Simulation summary

## GeNi3PdSi3 in Pm
PBE results
lattice parameter a: 5.367 Å
b-axis length: 3.394 Å
c lattice constant: 5.861 Å
density: 6.834 g/cc
average nearest-neighbor distance: 2.344 Å
lattice parameter β (conventional cell): 90.34 deg

## CoCuNi in Cm, uniaxial [010] strain of -3%
PBEsol results
lattice parameter a: 9.206 Å
b-axis length: 2.385 Å
c lattice constant: 5.985 Å
density: 9.473 g/cc
average nearest-neighbor distance: 2.385 Å
minimum first-shell distance around Co: 2.384 Å